Simulation summary

a single W adatom on Ta(110) under 1.5% of biaxial compression
functional: r2SCAN+rVV10
adatom–Ta bond length (shortest) at the most stable site: 2.48 Å
perpendicular height over the clean surface's highest atom, in the most favorable site: 1.70 Å
Bader charge at the most stable site: -0.65 e
absolute Hirshfeld spin moment of the adatom at its most stable site: 0.00 μB